DFT results

| Formula | System | Functional | Remark | Result |
|---|---|---|---|---|
| H penetration into TiSi(210) (Si/Ti termination) | axes b < c < a, the most weakly bound atom of an adsorbed layer of 10.3 H atoms/nm² (10 per cell), with the others left on the surface, from its most stable site on the surface to that up to 2.15 Å deep | r2SCAN+rVV10 on rescaled rev-vdW-DF2 geometries | not checked against measurements; the saddle leads to a state with another adatom moved | Ea (overall, without ZPE) 0.66 eV |
| silicon in-diffusion at Rh(111) | 1.8 Si·nm⁻², most stable surface site → most stable 2.15–4.3 Å subsurface site | RPBE on rescaled rev-vdW-DF2 geometries | not checked against measurements; the saddle leads to a state with a displaced host atom | Ea (overall, without ZPE) 2.57 eV |
| AlN(10-10) with each surface Al terminated by one F and each surface N by one H | etch step *Al + *NH2 + HCl(g) → *Al-Cl + NH3(g) (HCl turning NH2 into NH3; once the site has reacted with 1 HCl), supercell cross-section 0.93 nm² | r2SCAN+rVV10 | not checked against measurements; a higher saddle may lie on the way; includes a rearrangement after desorption; includes the relief of any strain from the step before; the saddle covers only a later part of the step | effective activation energy Ea,eff (largest rise from any state to any subsequent state, desorption included) 2.33 eV |
| hydroxylated α-Al2O3(0001), with 15.3 bridging OH per nm² | reaction O-H* + MoOCl4 → O-MoOCl3* + HCl (first ligand exchange), 1.37 nm² cell | RPBE//r2SCAN+rVV10 | r2SCAN+rVV10 missed its lab check on barriers; a lower path may exist; the path ends above the lowest product, and the step's own rise may be far lower | Ea,overall incl. desorption (largest energy increase from any state to a later one) 1.02 eV |
| hexagonal La2O3(0001) hydroxylated to 10.0 OH/nm² | reaction OH* + HCOOH → O2CH* + H2O (surface group's replacement), periodic surface cell, 1.20 nm² | HSE06-D3(BJ)//r2SCAN+rVV10 | not checked against measurements; no saddle was found; the product isn't quite the equation's | Ea,overall incl. desorption (largest energy increase from any state to a later one) 0.40 eV |
| outward migration of nitrogen at Mo(100) | N_sub → N_ads between lowest-energy sites, starting depth ≤ 2.15 Å, weakest-bound of 4 adatoms per cell (5.0 nm⁻²), the rest coadsorbed | BEEF-vdW on rescaled rev-vdW-DF2 geometries | not checked against measurements | Ea (overall, without ZPE) 0.08 eV |
| sulfur out-diffusion at the Si-terminated MnP-type RhSi(011) surface | b < a < c, S coverage 1.3 nm⁻², from the lowest-energy site at 2.15–4.3 Å depth to that at ≤ 2.15 Å | rev-vdW-DF2 | not checked against measurements; a whole plane shifted sideways, so it may depend on the slab's size; a lower route may have been missed; the saddle leads to a state with a displaced host atom | Ea (overall, without ZPE) 1.78 eV |
| inward diffusion of O at the Pt(111) surface | the most weakly bound atom of an adsorbed layer of 10.6 O atoms/nm² (5 per cell), with the others left on the surface, from its most stable site on the surface to that up to 2.15 Å deep | BEEF-vdW on rescaled rev-vdW-DF2 geometries | not checked against measurements; the layer reconstructs the surface, and other reconstructions may be lower | Ea (overall, without ZPE) 1.64 eV |
| diffusion of subsurface O toward the Si-terminated ZrSi2(021) surface | axes c < a < b, the most weakly bound atom of an adsorbed layer of 4.9 O atoms/nm² (3 per cell), with the others left on the surface, from its most stable site up to 2.58 Å deep to that on the surface | rev-vdW-DF2 | not checked against measurements | Ea (overall, without ZPE) 0.69 eV; change in the energy barrier on including zero-point energy -0.03 eV; attempt frequency at 300 °C 7e+12 s⁻¹ |
| clean anatase TiO2(101) | etch step *Ti + *OH + HCl(g) → *Ti-Cl + H2O(g) (HCl turning OH into H2O; once the site has reacted with 1 HCl), 1.16 nm^2 surface supercell | r2SCAN+rVV10 | not checked against measurements; a higher saddle may lie on the way; the barrier may be largely the molecule's release from another site | Ea,overall (largest rise from any state to a later one, incl. desorption) 0.80 eV |
| oxygen in-diffusion at Ru(10-11) | weakest-bound atom of a 15.1 atoms/nm² O adlayer (10 per supercell), from its preferred adsorption site to its preferred subsurface site in the top 2.15 Å, others still adsorbed | RPBE on rescaled rev-vdW-DF2 geometries | not checked against measurements; a lower route may have been missed; the highest saddle may be that of a move along the surface | Ea (overall, without ZPE) 2.42 eV |
| non-crystalline ZrF4 | ligand transfer F* + Hhfac → hfac* + HF, which hands hfac to a top Zr atom (originally bonded to 6 F), 1.39 nm^2 surface supercell | HSE06-D3(BJ)//r2SCAN+rVV10 | r2SCAN+rVV10 missed its lab check on barriers; one site of one small amorphous model; other bonds change too; the saddle may be that of another motion | Ea,overall (largest rise from any state to a later one, incl. desorption) 1.06 eV |
| outward diffusion of Cl at the Ni/Si-terminated NiSi(111) surface | axes b < a < c, 1.3 Cl atoms/nm², from its most stable site 2.15 to 4.3 Å deep to that on the surface | RPBE on rescaled rev-vdW-DF2 geometries | not checked against measurements; a whole plane shifted sideways, so it may depend on the slab's size; metastable, as a structure with a displaced host atom lies over 1 eV lower; the saddle leads to a state with a displaced host atom | Ea (overall, without ZPE) 0.02 eV |
| (2×1)-reconstructed Si0.5Ge0.5(100) surface with each dimer atom terminated by one hydrogen atom | etch step (*Ge)2(*SiH)Ge• + ClF3(g) → (*Ge)2(*SiH)GeF + ClF2(g) (the dangling bond taking F from ClF3), supercell cross-section 1.22 nm² | HSE06-D3(BJ)//r2SCAN+rVV10 | this method missed its lab check on barriers; a structure isn't fully relaxed; no saddle was found; one random arrangement of the alloy; other bonds change too; semilocal DFT tends to lower or remove radicals' barriers | effective activation energy Ea,eff (largest rise from any state to any subsequent state, desorption included) 2.50 eV |
| HfF4(100) slab | ligand transfer F* + TiCl4 → Cl* + TiFCl3, which hands Cl to a top Hf atom (originally bonded to 6 F; already with 1 Cl in place of as many F), 1.52 nm^2 surface supercell | rev-vdW-DF2//r2SCAN+rVV10 | r2SCAN+rVV10 missed its lab check on barriers; a lower path may exist; a more strongly bound state lies off this path; the barrier may be largely the molecule's release from another site | Ea,overall (largest rise from any state to a later one, incl. desorption) 1.01 eV |
| fluorine in-diffusion at Cu(100) | the most weakly bound atom of an adsorbed layer of 5.1 F atoms/nm² (3 per cell), with the others left on the surface, from its most stable site on the surface to that 2.15 to 4.3 Å deep | r2SCAN+rVV10 on rescaled rev-vdW-DF2 geometries | not checked against measurements; a lower route may have been missed; the saddle leads to a state with another adatom moved | Ea (overall, without ZPE) 3.41 eV |
| Si(100)-(2×1), with one H on each dimer atom | reaction Si-H* + Cu(hfac)2 → Si-Cu(hfac)* + Hhfac (ligand exchange on a hydrogen-ended surface), 1.18 nm² cell | RPBE//r2SCAN+rVV10 | not checked against measurements | Ea,overall incl. desorption (largest energy increase from any state to a later one) 1.81 eV |
| LiF(100) slab | ligand transfer F* + Ga(NMe2)3 → NMe2* + GaF(NMe2)2, which hands NMe2 to a top Li atom (originally bonded to 5 F), 1.18 nm^2 surface supercell | rev-vdW-DF2//r2SCAN+rVV10 | r2SCAN+rVV10 missed its lab check on barriers; a higher saddle may lie on the way; a lower path may exist; no saddle was found; the product has a lower form | Ea,overall (largest rise from any state to a later one, incl. desorption) 3.76 eV |
| (0001) surface of β-Si3N4 terminated by NH2 (6.0 nm⁻²) and NH (6.0 nm⁻²) | etch step (*N)2(*NH)SiCl + HCl(g) + H2O(g) → (*N)(*NH)SiCl2 + *NH + H2O(g) (HCl breaking the Si-N back bond (to *N), with H2O as the proton's relay), supercell cross-section 1.50 nm² | r2SCAN+rVV10 | this method missed its lab check on barriers; a better way to the gas may need less; a higher saddle may lie on the way; a proton is already shared or passed in the adsorbed state | effective activation energy Ea,eff (largest rise from any state to any subsequent state, desorption included) 3.72 eV |
| MgF2(110) slab | ligand transfer F* + SOCl2 → Cl* + SOFCl, which hands Cl to a top Mg atom (originally bonded to 5 F), 1.58 nm^2 surface supercell | RPBE//r2SCAN+rVV10 | r2SCAN+rVV10 missed its lab check on barriers; a lower path may exist; the product has a lower form | Ea,overall (largest rise from any state to a later one, incl. desorption) 1.38 eV |
| inward diffusion of P at the Si-terminated C49-TiSi2(021) surface | axes a < c < b, 1.2 P atoms/nm², from its most stable site on the surface to that up to 2.37 Å deep | rev-vdW-DF2 | not checked against measurements; the real surface would probably be partly covered by its own adatoms; the saddle leads to a state with a displaced host atom | Ea (overall, without ZPE) 3.59 eV; change in the energy barrier on including zero-point energy 0.01 eV; attempt frequency at 300 °C 1.1e+12 s⁻¹ |
| silylated a-SiO2 (OSiMe3: 2.1 nm⁻², OH: 2.1 nm⁻²) | etch step (*O)3Si(OH) + HF(g) + HF(g) → (*O)2SiF(OH) + *OH + HF(g) (HF breaking the Si-O back bond, with a second HF as the proton's relay), at the Si atom initially coordinated to four O atoms at 1.60, 1.61, 1.62 and 1.65 Å, breaking the 1.60 Å bond, 1.45 nm² supercell | HSE06-D3(BJ)//r2SCAN+rVV10 with a ωB97M-V cluster correction | r2SCAN+rVV10 missed its lab check on barriers; a better way to the gas may need less; a higher saddle may lie on the way; one patch of a glass that a learned potential made; one site of one small amorphous model | effective activation energy Ea,eff (largest rise from any state to any subsequent state, desorption included) 1.52 eV |
| outward diffusion of F at the stepped Ir(211) surface | the most weakly bound atom of an adsorbed layer of 5.5 F atoms/nm² (4 per cell), with the others left on the surface, from its most stable site up to 2.15 Å deep to that on the surface | rev-vdW-DF2 | not checked against measurements; a host atom moved far off its site; metastable, as a structure with a displaced host atom lies lower; the saddle leads to a state with a displaced host atom | Ea (overall, without ZPE) 0.10 eV; change in the energy barrier on including zero-point energy -0.01 eV; attempt frequency at 300 °C 5.1e+12 s⁻¹ |
| fluorinated (10-10) facet of wurtzite-phase ZnO carrying 11.9 F per square nanometre | ligand transfer F* + Al(CH3)3 → CH3* + AlF(CH3)2, which hands CH3 to a top Zn atom (originally bonded to 4 F and 1 O; already with 1 CH3 in place of as many F; already 4.5 Å from its original site), 1.34 nm^2 surface supercell | HSE06-D3(BJ)//r2SCAN+rVV10 | r2SCAN+rVV10 missed its lab check on barriers; a higher saddle may lie on the way; a lower path may exist; a more strongly bound state lies off this path; the barrier may be largely the molecule's release from another site; the surface is metastable, as it has a lower form | Ea,overall (largest rise from any state to a later one, incl. desorption) 1.53 eV |
| bulkward diffusion of H at Ni(111) (ferromagnetic) | weakest-bound atom of a 10.5 atoms/nm² H adlayer (5 per supercell), from its preferred adsorption site to its preferred subsurface site in the top 2.15 Å, others still adsorbed | r2SCAN+rVV10 on rescaled rev-vdW-DF2 geometries | not checked against measurements | Ea (overall, without ZPE) 0.86 eV |
| aminated monoclinic HfO2(001), with 3.8 bridging NH2 and 3.8 bridging OH per nm² | reaction N-H* + HfCl4 → N-HfCl3* + HCl (first ligand exchange), 1.06 nm² cell | ωB97M-V//r2SCAN+rVV10 | r2SCAN+rVV10 missed its lab check on barriers; other bonds change too; the path ends above the lowest product, and the step's own rise may be far lower | Ea,overall incl. desorption (largest energy increase from any state to a later one) 2.19 eV |
| InF3(01-12) slab | ligand transfer F* + HBr → Br* + HF, which hands Br to a top In atom (originally bonded to 6 F), 1.17 nm^2 surface supercell | ωB97M-V//r2SCAN+rVV10 | r2SCAN+rVV10 missed its lab check on barriers; a more strongly bound state lies off this path | Ea,overall (largest rise from any state to a later one, incl. desorption) 0.53 eV |
| migration of the P atom deeper into ScSi at its Sc-terminated (010) surface | axes c < a < b, 1.7 P atoms/nm², from its most stable site on the surface to that 2.15 to 4.3 Å deep | RPBE on rescaled rev-vdW-DF2 geometries | not checked against measurements; run without spin, though it may be magnetic; the saddle leads to a state with a displaced host atom | Ea (overall, without ZPE) 3.73 eV |